First-principles data

formula, case, theory, remark, result
wurtzite GaN, "substitutional Ca impurity at the Ga site next to a substitutional P impurity at the N site (Ca_Ga–P_N), spin magnetic moments of 1 and 0 μB in charge states +2 and +1, respectively, metastable in charge state +1", r2SCAN, "it has rearranged away from the named sites; one charge is never the lowest (negative U); such barriers missed their lab check, and real ones can be far lower", "height of the crossing point above the initial-state minimum in the configuration coordinate diagram, electron capture at q = +2 0.78 eV; Marcus barrier for conduction-band electron capture by the +2 charge state 0.91 eV; classical hole-capture energy barrier from the crossing of the configuration-coordinate curves, initial charge +1 0.03 eV; Eb (Marcus), hole capture, q = +1 0.04 eV"
AlSb (F-43m) with Cd on 3.12% of the Al sites (5.4×10²⁰ cm⁻³), "periodic array of neutral dopants, at the undoped r2SCAN+rVV10 lattice, no spin-orbit coupling", TASK on r2SCAN geometries, the same calculation in HSE06 missed its lab check, calculated bandgap shift of the undoped host with the same number of holes and a uniform compensating background 0.019 eV; optical effective mass of the undoped host with the same number of holes in a jellium background 0.410 m_e; unscreened plasma energy of the undoped host at the same hole concentration with a jellium background 1.34 eV
amorphous La2Si2O7, "reaction Si-O + HF → Si-F + H-O of one molecule with one Si-O bond, at one 1.61 Å bond picked for a low transition state, with the attacked Si bonded to 4 O, and the leaving O to 1 Si and 2 La at angles of 121° and 125° to the bond", r2SCAN+rVV10, this method missed its lab check on reaction energies; a learned potential made the glass; other bonds change too; the search is unsure in glasses with a metal; the attacked bond doesn't fully break, "Gibbs energy of reaction ΔrG (25 °C, all partial pressures 1 bar) -0.15 eV; Gibbs energy of reaction ΔrG (400 °C, all partial pressures 1 bar) 0.42 eV; Gibbs energy of reaction ΔrG (900 °C, all partial pressures 1 bar) 1.15 eV"
zinc blende GaAs, "substitutional vanadium impurity at the Ga site, charge 0, spin 1, about Td symmetry, nucleus: As with 4 Ga at 2.45 to 2.46 Å, 6.18 Å from the atom with the most spin, mean of 12 alike", PBEsol on HSE06 geometries, the isotropic part lacks core polarization; in a test radical the isotropic part was over 25% off the all-electron value, A_iso(⁷⁵As) 0.79 MHz; axial component T of the As-75 hyperfine tensor (A∥ = a_iso + 2T) -0.60 MHz
amorphous In-Zn-O with In:Zn = 1:5, "Zn atom (bonded to 5 O; 3.87 Å from the defect) at an O vacancy (charge 0; the missing O was bonded to 4 Zn; nearest metals Zn at 1.6 Å, Zn at 1.7 Å, Zn at 1.8 Å, Zn at 2.0 Å and Zn at 3.4 Å)", HSE06 on r2SCAN geometries, such values missed their lab check; a learned potential made the glass, ⁶⁷Zn NQCC (C_Q) 12.2 MHz
NiCl2* + Zn* → NiCl* + ZnCl* on Ni(111), -, rev-vdW-DF2, this method puts whole depositions too far uphill, ΔEr (each adsorbed species calculated separately) 0.37 eV
periclase (MgO), "substitutional Nb impurity at the Mg site (Nb_Mg), total spin moment of 2 μB in the +1 charge state and 3 μB in the 0 charge state", DD-r2SCAN + one-dimensional multiphonon theory with HSE06 coupling, "the carrier changes its orbital on the way; other routes probably dominate; such values missed their lab check badly, and real capture can be far faster", "direct multiphonon-emission cross section for conduction-band electron capture at 300 K, q = +1 9.2e-23 cm²"
the reaction Si2H6* → 2 SiH3* on Ni/Si-terminated NiSi(111) precovered with 1.3 iPr-amd per nm², "1.54 nm² cell, iPr-amd: N,N'-diisopropylacetamidinate", harmonic transition-state theory on RPBE//rev-vdW-DF2, -, "log10 of the reverse rate constant in s⁻¹ at 300 °C, per site at unit coverages -4.7"
"V_O+H near the SiO2/Si0.5Ge0.5(001) interface, with the Si0.5Ge0.5 strained to Si", "z = 0.3 Å into Si0.5Ge0.5, with z = 0 at interface 1", HISS, one site in one model; not checked against measurements, "passivation reaction energy Er (products minus reactants) using H2 molecules as the reference, with the Fermi level halfway between the Si0.5Ge0.5 band edges 0.42 eV"
bare (110) surface of rutile SnO2, "reaction Sn(dmae)2* + Hdmae(g) → Sn(dmae)3* + H* (on O) (dmae = 2-dimethylaminoethoxide) at a top Sn atom (originally bonded to 5 O), 1.29 nm² surface cell", rev-vdW-DF2//r2SCAN+rVV10, not checked against measurements; a state may be metastable; crowded by its periodic images; sensitive to the slab's thickness; the last uptake includes an O atom's return to its site, ΔE_uptake of the ligand -2.13 eV
sandwich of non-crystalline Al2O3 between TiN(001) slabs (oxygen content raised by 5.2 atoms per nm²), Ti atom (bonded to 6 N at 1.77 to 2.41 Å; bonded to the added N; in the electrode's outer plane) at N on O's site (1.9 Å into the amorphous Al2O3 from the electrode's outer plane) in a stack, r2SCAN, "one small model of the interface; the stack has a lower, rebuilt form", ground-state Bader charge of Ti 1.97 e
Ga2O3 in the amorphous state, "O atom (bonded to 3 Ga; 3.09 Å from the defect) at an O vacancy (charge 0; the missing O was bonded to 3 Ga; nearest metals Ga at 1.4 Å, Ga at 1.5 Å, Ga at 2.8 Å, Ga at 3.2 Å and Ga at 3.3 Å)", HSE06 on r2SCAN geometries, such values missed their lab check; a learned potential made the glass, ¹⁷O quadrupole coupling C_Q (eQV_zz/h) 5.75 MHz
Y2Si2O7 in the amorphous state, "reaction Si-O + HF → Si-F + H-O of one molecule with one Si-O bond, at one 1.65 Å bond selected for low product energy, attacked Si coordinated by 4 O, leaving O by 1 Si and 2 Y, its other bonds at 92° and 122° to the breaking bond", PBE0-D3(BJ) on r2SCAN+rVV10 geometries, a learned potential made the glass, calculated electronic gap of the cell at k = 0 before the gas molecule enters 6.63 eV
F at the coincidence interface of Cu(111) with Ti-terminated TiN(111), "most stable site, one solute atom per 0.66 nm², matched at 4:3 surface cells, rotated by 30°, TiN strained by -2.4% and -2.4%", r2SCAN, "an idealized interface, with no sites tried inside the TiN", minimum F-Ti distance from the solute 2.01 Å; minimum F-Cu distance from the solute 2.23 Å; minimum F-N distance from the solute 2.49 Å; atoms-in-molecules (AIM) charge of the F solute atom -0.82 e; Hirshfeld magnetic moment on the F solute atom 0.00 μB; volume of the Voronoi polyhedron around the F solute 12.3 Å^3
amorphous 2:1:3 indium-gallium-zinc oxide, "O atom (bonded to 2 In and 1 Zn at 1.98 to 2.15 Å), no defects, quench #4", HSE06 on r2SCAN geometries, such values missed their lab check; a learned potential made the glass, ¹⁷O quadrupole coupling C_Q (eQV_zz/h) -3.86 MHz
step HCOOH* + F* → HCOO* + HF* on Ir(211) with a preadsorbed F coverage of 12.8 nm⁻², surface cell area 1.09 nm², RPBE//rev-vdW-DF2, "the layer rearranges into a higher form than its reference, and a lower one may exist; it binds differently on the clean surface; the clean surface's value is doubtful", "change in apparent activation energy relative to the clean surface, both measured from the gas phase 2.39 eV"